crystal & symmetry & theory & elastic stiffness c44 [GPa] & VRH Poisson's ratio & longitudinal sound velocity v$_l$ (polycrystalline) [km s⁻¹] & speed of sound (shear waves, polycrystal) [km s⁻¹] & Debye temperature from elastic wave velocities [K] \\
\hline
Ca$_3$Zn$_2$Ga & P$\bar{3}$m1 & MACE-MPA-0 (machine-learned potential) & 21.47 & 0.193 & 4.182 & 2.580 & 290.1 \\
AuCoS2 & R-3m & PET-OMat-S (machine-learned potential) & 30.63 & 0.331 & 4.532 & 2.280 & 295.6 \\